r²SCAN predicts that amorphous indium gallium zinc oxide (In:Ga:Zn = 2:1:3 in atomic ratio) with interstitial hydrogen (charge +1, as a hydroxyl whose O is bonded to In at 2.15 Å, In at 2.17 Å, In at 2.40 Å, with the next O 1.72 Å from H) (remark: a learned potential made the glass; this method's wavenumbers just missed their lab check) has a harmonic O-H stretch wavenumber of 3141 cm-1, a O-H bond length of 0.994 Å and a Bader charge of H of 0.63 e.
CCSD(T)//ωB97X-D3(BJ) gives the gas-phase dissociative electron attachment e⁻ + AlMe2(NCO) → AlMe(NCO)⁻ + CH3 (remark: not checked against measurements) a thermochemical threshold energy at 0 K of 1.92 eV.
PBE0-D3(BJ)//ωB97X-D3(BJ) gives the gas-phase reaction e + TiF(OH)$_2$ → OH⁺ + TiF(OH) + 2e (remark: not checked against measurements) a thermochemical threshold energy at 0 K of 17.97 eV.
r²SCAN on r²SCAN+rVV10 geometries predicts that a Zr atom (bonded to 4 Cl, and to 4 Al of the surface) of intact adsorbed ZrCl4 on bare Al(111) (coverage 0.91 per nm²) has a Bader charge of Zr (ground state) of 1.88 e, a Bader charge of Zr (with the core hole, counting its charge) of 1.33 e and an adsorbate's gain of Bader electrons with the core hole (which overstates the charge transfer) of 1.37.
transition-state theory on r²SCAN+rVV10 gives the etch step Cl2(g) → Cl (held as an anion, near the surface but with no covalent bond to it) + Cl (on the site's own Si and its neighbour Ge), with the surface's Si-Ge (the named bond) parted (the first reaction of Cl2 near the Si-Ge dimer bond of (*Ge)(*GeCl)(*Si)SiCl) on Si0.5Ge0.5(100)-(2×1), with one Cl on each dimer atom (1.22 nm² cell) (remark: this method missed its lab check on barriers; another bond may react more easily; one random arrangement of the alloy) a log10 of the rate of crossing the barrier in s⁻¹ (from the gas at 1 Torr, per free site, 25 °C) of -3.8, a log10 of the rate of crossing the barrier in s⁻¹ (from the gas at 1 Torr, per free site, 250 °C) of -1.1, a log10 of the rate of crossing the barrier in s⁻¹ (from the gas at 1 Torr, per free site, 600 °C) of 0.5, a log10 of the rate constant of crossing the barrier in s⁻¹ (from the adsorbed state, 25 °C) of 3.0 and a log10 of the rate constant of crossing the barrier in s⁻¹ (from the adsorbed state, 250 °C) of 6.8.
r²SCAN predicts that an In atom (bonded to 5 O; to 6 O without the defect; 1.96 Å from the defect) at an O vacancy holding one H (charge -1; as H on metal; the missing O was bonded to 3 In; nearest metals In at 1.9 Å, In at 1.9 Å, In at 2.0 Å, Zn at 2.9 Å and Ga at 3.5 Å) in amorphous InGaZnO4 (cooled at 3 K/ps) (remark: such values missed their lab check, which had only other elements; a learned potential made the glass; metals trap two of the electrons, and in HSE06 such forms are almost never as stable as charge +1; includes a lasting rearrangement of the glass) has a quadrupole coupling C_Q of ¹¹⁵In of -141 MHz and a field-gradient asymmetry η of 0.81.
r²SCAN+rVV10 gives a free-standing (100) film of 6 cation layers cut from non-polar orthorhombic (Pbcn) Hf0.5Zr0.5O2 (indexed on a 4.9 × 5.7 × 5.2 Å cell, Hf and Zr in alternate planes, bare) (remark: not checked against measurements) a surface energy (mean of both faces) of 2.26 J/m², an energy relative to the bulk monoclinic (P21/c) phase of 828.5 meV per cation, an energy of the crystal that it was cut from relative to the bulk monoclinic (P21/c) phase of 131.9 meV per cation and a magnitude of the difference between its faces' vacuum levels of 0.00 eV.
ωB97M-V//r²SCAN+rVV10 predicts that the ligand transfer F* + HI → I* + HF, which hands I to a top Si atom (originally bonded to 3 O and 1 F) on α-cristobalite SiO2(101) with 4.9 F per nm² (1.63 nm² cell) (remark: not checked against measurements) has an adsorption energy before reaction (negative if bound) of -0.25 eV, a reaction energy (from the separated reactants to the separated products) of 0.71 eV, a reaction energy (from the separated reactants to the adsorbed products, before desorption) of 0.51 eV and a desorption energy of the gaseous product of 0.20 eV.
optB88-vdW//r²SCAN+rVV10 gives the reaction MoCl5 → MoCl4* + Cl* at a full inhibitor layer of ethanol (bound by EtOH → C2H5O* + ½ H2; 5.9 per nm²) on bare molybdenum(110) (1.54 nm² cell) (remark: not checked against measurements; its electronic state is in doubt; other bonds change too; the inhibitors move aside, over an unknown barrier) a reaction energy (from the separated reactants to the adsorbed products) of -3.22 eV.
GGA-PBEsol gives Mn at the coincidence interface of Cu(111) with Ti(0001) (one solute atom per 0.66 nm², matched at 4:3 surface cells, rotated by 30°, Ti strained by -0.6% and -0.6%) (remark: the same calculation in r2SCAN missed its lab check; an idealized interface, with no sites tried inside the Ti; the conductor would break within itself first) a Rice-Wang change in the work of separation per solute atom (negative if embrittling) (solute on the Ti fracture surface) of 0.67 eV.
ωB97X-D3(BJ) predicts that the gas-phase proton-transfer reaction NbCl$_5$ + CH$_3$OH → Nb(CH$_3$O)Cl$_4$ + HCl has a Nb-Cl distance (reacting bond in the first reactant) of 2.30 Å, a Nb-Cl Mayer bond order (reacting bond in the first reactant) of 1.13, a Hirshfeld charge on the Nb in the first reactant of 0.74 e, a H-O distance (reacting bond in the second reactant) of 0.96 Å and a H-O Mayer bond order (reacting bond in the second reactant) of 0.98.
HSE06 on r²SCAN+rVV10 geometries predicts that wz-Al$_{0.75}$Sc$_{0.25}$N with a cation-site Gd concentration of 16.7% (stress-free, one quasi-random Al28Sc12Gd8N48 cell, lowest unconstrained path found for polarization reversal in 48 formula units) (remark: 4f levels left out) has a theoretical band gap (at the transition state) of 3.65 eV.
B2GP-PLYP-D3(BJ)//ωB97X-D3(BJ) predicts that the gas-phase reaction e + VOF$_3$ → VF$_3$ + O⁺ + 2e (remark: not checked against measurements) has a thermochemical threshold energy at 0 K of 19.89 eV.
rev-vdW-DF2 predicts that the reaction H2* + F* → HF* + H* on Al-terminated γ-TiAl(110) (remark: this method missed its lab check; only an estimate, as no saddle converged) has an activation barrier from the separately adsorbed reactants of 1.21 eV.
RPBE//rev-vdW-DF2 gives cyclo[CCHCH(O)CHCHCH]_ad + O_ad → cyclo[CCH(O)CHCCHCH]_ad + OH_ad on the (110) surface of W an activation barrier from the separately adsorbed reactants of 2.07 eV.
PBEsol on HSE06 geometries predicts that Fe on Si's site in Si2N2O in Cmc21 (charge +1, spin 3/2, about C1 symmetry, nucleus: N with 2 Si at 1.74 to 1.76 Å and 1 Fe at 1.80 Å, 1.8 Å from the atom with the most spin) (remark: the ground state is unsure; the sign means little, as η is near 1) has a quadrupole coupling eQVzz/h of ¹⁴N of 2.22 MHz.